DFT results

Ba3GeO in Pnma was studied in DFT-r2SCAN, where its net magnetization equals 0.00 μB/atom.

tetragonal ZnIn2GeP4 in I-42m was studied in r2SCAN+rVV10, where its net magnetization equals 0.00 μB/atom.

monoclinic MgZr2O5 in C2/c was studied in DFT-r2SCAN, where its net magnetization equals 0.00 μB/atom.

Within DFT-r2SCAN, tetragonal SrMnGe in P4/nmm is found to have a net magnetization of 0.00 μB/atom.